Simulation summary

Q: What does r2SCAN meta-GGA give for MgHgSi2P4 (I-4)?
A: The shear modulus is 41.3 GPa and the Young's modulus E is 106 GPa.

Task: estimate the r2SCAN meta-GGA result for Ta2ZnGa5 (P-4m2).
Answer: shear modulus 100 GPa and Young's modulus E 244 GPa

Q: What does r2SCAN+rVV10 give for CdGaAl3Sb4Se (R3m)?
A: The shear modulus is 29 GPa and the Young's modulus E is 73 GPa.

Q: What does r2SCAN meta-GGA give for Cr6Ni16Si7 G phase?
A: The shear modulus is 100 GPa and the Young's modulus E is 255 GPa.

Task: estimate the r2SCAN meta-GGA result for RbMn4S8 (R-3m).
Answer: shear modulus 13 GPa and Young's modulus E 33 GPa

Task: estimate the r2SCAN meta-GGA result for HoCo4Ni (P-6m2).
Answer: shear modulus 49 GPa and Young's modulus E 133 GPa

Task: estimate the DFT (PBEsol) result for Hf4TaN4 (I4/m).
Answer: shear modulus 155 GPa and Young's modulus E 389 GPa

Task: estimate the r2SCAN meta-GGA result for Li2NiSi (P63/mmc).
Answer: shear modulus 21 GPa and Young's modulus E 56 GPa